How well do first-principles methods describe SrHfO3 (Pnma)?

Shear modulus. Calculations give 98 GPa with HSE06 hybrid DFT, 97 GPa with r2SCAN meta-GGA and 97 GPa with r²SCAN+rVV10. Measurements give 87.9 GPa (orthorhombic perovskite, ceramic, 298 K, 91% dense, ultrasonic pulse-echo).